Simulation summary

| Crystal | Symmetry | Case | Theory | Substitution energy [eV] |
|---|---|---|---|---|
| Sc3HfC2Sb2 | P3m1 | Zr substituting for Sc (site 2 of 3), 1 in 12 | PET-OMat-S (machine-learned potential) | -0.10 |
| Rb₂Mg₃GeP₄ | C222, orthorhombic | carbon-on-phosphorus substitution, 1/16 substitution | r2SCAN | 3.47 |